1. YHf2F11 (space group Ibam, orthorhombic): r²SCAN average electron effective mass 1.30 mₑ
2. Cr3Nb5Se20 (space group Pm): r2SCAN+rVV10 nearest-neighbour spacing d(Se–Se) 2.35 Å, nearest-neighbour Nb–Se distance 2.43 Å, nearest-neighbour Cr–Se distance 2.48 Å
3. MgI2·H2O (space group Pnma): r2SCAN+rVV10 nearest-neighbour O–H distance 0.97 Å, nearest-neighbour Mg–O distance 2.01 Å, nearest-neighbour H–I distance 2.60 Å, nearest-neighbour Mg–I distance 2.90 Å
4. AlS (space group C2/m, monoclinic): r2SCAN+rVV10 enthalpy of formation -0.95 eV per atom
5. Bi3S4 (space group C2/m, monoclinic): r2SCAN+rVV10 ⟨ε_2^inter⟩ (800–2500 nm) 8.6
6. ThTc4Ge2 (space group Cmmm, orthorhombic): r²SCAN volume 17.4 A^3/atom
7. Ti3RuSe6 (space group R-3, rhombohedral): r²SCAN Ti 3d projected DOS at the Fermi level (states/eV per Ti atom) 1.23, Ru 4d projected DOS at the Fermi level (states/eV per Ru atom) 0.77, Se 4p projected DOS at the Fermi level (states/eV per Se atom) 0.10
8. RaZnP2O7 (space group P-1): r²SCAN enthalpy of formation -2.60 eV per atom
9. Ca5LaIn6 (space group Cmmm, orthorhombic): r²SCAN (remark: metallic, and in good metals electrons carry most of the heat) Pugh's ductility index (B/G) 1.81, speed of sound (longitudinal) 3.77 km/s, S-wave velocity V_S 2.12 km/s, average elastic wave velocity v_m 2.36 km/s, Debye temperature T_D 230 K, minimum lattice thermal conductivity 0.47 W/m·K
10. MgFeAlO4 (space group Imma, orthorhombic): r2SCAN+U volume 9.9 A^3/atom
11. Sc6SbS5 (space group C2/m): r²SCAN 3p orbital population per S atom (occupied states) 4.8, sulfur 3p band centre (filled states only, Fermi level at zero) -5.52 eV
12. PrNi2Sn2 (space group I4/mmm, tetragonal): r²SCAN Ni-site V_zz 0.10 ×10²¹ V/m², EFG asymmetry parameter η at the Ni site 0.00, absolute value of the nuclear quadrupole coupling constant of nickel 0.384 MHz, highest NQR transition frequency for Ni 0.192 MHz, Sn-site V_zz 13.3 ×10²¹ V/m², EFG asymmetry parameter η at the Sn site 0.00
13. Rb2NbSBr5 (space group I4mm, tetragonal): r2SCAN+rVV10 electron effective mass in the ab plane 0.99 mₑ
14. C11H12ClFN2O2 (space group P-1, triclinic): r2SCAN+rVV10 mean Bader charge on carbon atoms 0.37 e, mean Bader charge on hydrogen atoms 0.17 e, mean Bader charge on oxygen atoms -1.25 e, mean Bader charge on nitrogen atoms -1.33 e, mean Bader charge on chlorine atoms -0.25 e, mean Bader charge on fluorine atoms -0.69 e
15. ZrTiTe3 (space group Cmc21, orthorhombic): r2SCAN+rVV10 density of states at the Fermi energy including spin-orbit interaction 0.18 per eV per atom
16. ZrVS4 (space group C2/m): r2SCAN+rVV10 ω_p 1.59 eV, rms electron group velocity at E_F 2.70 ×10⁵ m/s, resistivity–mean free path product (ρλ) 56.0 ×10⁻¹⁶ Ω m², smallest intraband plasma frequency 0.50 eV, largest principal plasma frequency 2.12 eV, resistivity scaling figure of merit ρλ for the best axis 31.7 ×10⁻¹⁶ Ω m²
17. Y6Pd13Al4 (space group Im-3m, cubic): r²SCAN σ_abs/V for a small spherical nanoparticle in water at λ = 400–700 nm 19 μm²/μm³, σ_abs/V for a small spherical nanoparticle in water at λ = 700–1350 nm 5.7 μm²/μm³
18. ZrSe2 (space group P63mc, hexagonal): r2SCAN+rVV10 elastic constant C11 116 GPa, elastic constant C12 25.1 GPa, elastic constant C13 9.3 GPa, elastic constant C33 35.2 GPa, elastic constant C44 6.9 GPa
19. Ti3TaO8 (space group P1, triclinic): r2SCAN+U electron effective mass at 4° from the normal to the bc plane 3.0 mₑ, effective mass of electrons (4° from the normal to the a–c plane) 20 mₑ, effective electron mass at 5° to the c direction 24 mₑ
20. Na2SiN2 (space group Ibam, orthorhombic): r²SCAN average electron effective mass 0.39 mₑ
21. Zr2Ga2Al (space group P4/mbm, tetragonal): r²SCAN resistivity–mean free path product along the worst axis 42.7 ×10⁻¹⁶ Ω m²
22. Ni5Ir4 (space group I4/mmm, tetragonal): r²SCAN bulk elastic modulus 262 GPa
23. LaAlGe2O7 (space group P21/c, monoclinic): r²SCAN enthalpy of formation -2.66 eV per atom
24. C7H7NO3 (space group P-1, triclinic): r2SCAN+rVV10 Pugh's ductility index (B/G) 2.35, speed of sound (longitudinal) 3.65 km/s, S-wave velocity V_S 1.90 km/s, average elastic wave velocity v_m 2.13 km/s, Debye temperature T_D 300 K, minimum lattice thermal conductivity 0.93 W/m·K